DFT results

We ran rev-vdW-DF2 on the (010) surface plane of W₃VSi₈ (space group Immm) (11.8 Å film) (remark: doubtful: it includes the strain energy of another functional's geometry) and found that its surface energy per unit area is 2.67 J m-2.

When the (010) surface plane of NiPtCo₂Fe₂ (space group Amm2) (3.6 Å film) is calculated with PET-OMat-S (machine-learned potential), the surface energy per unit area is 2.33 J m-2.